{"compound": "V_O+F near the SiO2/4H-SiC polar-face interfaces", "system": "5.0 Å into a-SiO2 from interface 1 (a-SiO2 on Si-face (0001) 4H-SiC)", "method": "TASK", "remark": "one site in one model; shallow levels aren't counted", "favored charge state with the Fermi energy at the 4H-SiC VBM [e]": 1, "defect charge state with the Fermi level at the conduction band edge of 4H-SiC [e]": -1}